Calculations on monoclinic Hf0.5Zr0.5O2, space group P21/c, doped with beryllium (3.12% of cation sites) and containing 1.56% compensating oxygen vacancies (film constrained in plane to the (111) net of the polar phase, biaxially strained by 0%, own lowest-energy orientation, alloy modeled by one Zr16Hf15BeO63 SQS) with r2SCAN+rVV10 (remark: not checked against measurements; the monoclinic phase is strongly distorted) yield a relative energy with respect to the ferroelectric Pca2_1 film of 37.5 meV per formula unit.

Calculations on oxygen-deficient ZrO2 in the antipolar Pbca phase, with 1.56% of oxygen sites empty and no charge compensation (Zr32O63 supercell in its lowest-energy orientation, clamped to the +2% biaxially strained (001) plane of the polar phase) with DFT (PBEsol) (remark: not checked against measurements) yield a relative energy with respect to the ferroelectric Pca2_1 film of -17.0 meV per formula unit.

Calculations on P42/nmc-phase Hf0.5Zr0.5O2 whose cation sites are 6.25% Er and whose O sites are 1.56% vacant, the vacancies compensating the dopant (film constrained in plane to the (001) net of the polar phase, biaxially strained by 0%, own lowest-energy orientation, alloy modeled by one Hf15Zr15Er2O63 SQS) with DFT (PBEsol) (remark: the same calculation in r2SCAN+rVV10 missed its lab check; the tetragonal cell is distorted, and is tetragonal only on average) yield a relative energy with respect to the ferroelectric Pca2_1 film of 27.6 meV per formula unit.

Calculations on P42/nmc-phase HfO2 whose cation sites are 6.25% Y and whose O sites are 1.56% vacant, the vacancies compensating the dopant (film constrained in plane to the (001) net of the polar phase, biaxially strained by -3%, own lowest-energy orientation, alloy modeled by one Hf30Y2O63 SQS) with r2SCAN+rVV10 (remark: this method missed its lab check) yield a relative energy with respect to the ferroelectric Pca2_1 film of 13.4 meV per formula unit.

With DFT (LDA), we obtain for antipolar orthorhombic (Pbca) Hf0.5Zr0.5O2 with Zn on 3.12% of the cation sites and compensating vacancies on 1.56% of the O sites (clamped to the polar phase's (001) plane at +2% biaxial strain, in its own lowest orientation, one quasi-random Zr16Hf15ZnO63 cell) (remark: not checked against measurements) a relative energy with respect to the ferroelectric Pca2_1 film of -22.4 meV per formula unit.

Calculations on monoclinic Hf0.5Zr0.5O2, space group P21/c, doped with scandium (12.5% of cation sites) and containing 3.12% compensating oxygen vacancies (film constrained in plane to the (111) net of the polar phase, biaxially strained by +2%, own lowest-energy orientation, alloy modeled by one Hf14Zr14Sc4O62 SQS) with HSE06 on r2SCAN+rVV10 geometries (remark: not checked against measurements; the polar phase is strongly distorted) yield a relative energy with respect to the ferroelectric Pca2_1 film of 9.5 meV per formula unit.

Calculations on Hf0.5Zr0.5O2:Sr (Pca2₁, 3.12% cation-site substitution, 1.56% of O sites vacant for charge balance) (film constrained in plane to the (001) net of the polar phase, biaxially strained by -2%, own lowest-energy orientation, alloy modeled by one Zr16Hf15SrO63 SQS) with r2SCAN+rVV10 (remark: not checked against measurements) yield a relative energy with respect to the ferroelectric Pca2_1 film of -23.9 meV per formula unit.

Calculations on HfO2 in the polar orthorhombic (Pca2₁) phase with anion-site N (3.12%) and compensating vacancies on 1.56% of the O sites (Hf32O61N2 supercell in its lowest-energy orientation, clamped to the 0% biaxially strained (001) plane of the polar phase) with HSE06 on r2SCAN+rVV10 geometries (remark: not checked against measurements) yield a relative energy with respect to the ferroelectric Pca2_1 film of 0.0 meV per formula unit.

Calculations on Al:HfO2 in the non-polar Pbcn phase, with Al on 12.5% of cation sites and compensating V_O on 3.12% of O sites (film constrained in plane to the (001) net of the polar phase, biaxially strained by -2%, own lowest-energy orientation, alloy modeled by one Hf28Al4O62 SQS) with HSE06 on r2SCAN+rVV10 geometries (remark: not checked against measurements; a more distorted form of the stress-free polar phase is lower) yield a relative energy with respect to the ferroelectric Pca2_1 film of -85.2 meV per formula unit.

With DFT (r2SCAN), we obtain for monoclinic ZrO2, space group P21/c, doped with lanthanum (6.25% of cation sites) and containing 1.56% compensating oxygen vacancies (film constrained in plane to the (001) net of the polar phase, biaxially strained by -2%, own lowest-energy orientation, alloy modeled by one Zr30La2O63 SQS) (remark: not checked against measurements) a relative energy with respect to the ferroelectric Pca2_1 film of -14.2 meV per formula unit.

Calculations on monoclinic HfO2, space group P21/c, doped with erbium (6.25% of cation sites) and containing 1.56% compensating oxygen vacancies (film constrained in plane to the (111) net of the polar phase, biaxially strained by +2%, own lowest-energy orientation, alloy modeled by one Hf30Er2O63 SQS) with HSE06 on r2SCAN+rVV10 geometries (remark: not checked against measurements) yield a relative energy with respect to the ferroelectric Pca2_1 film of 8.3 meV per formula unit.

With r2SCAN+rVV10, we obtain for antipolar orthorhombic (Pbca) Hf0.5Zr0.5O2 with Gd on 12.5% of the cation sites and compensating vacancies on 3.12% of the O sites (clamped to the polar phase's (001) plane at -2% biaxial strain, in its own lowest orientation, one quasi-random Hf14Zr14Gd4O62 cell) (remark: not checked against measurements) a relative energy with respect to the ferroelectric Pca2_1 film of -32.3 meV per formula unit.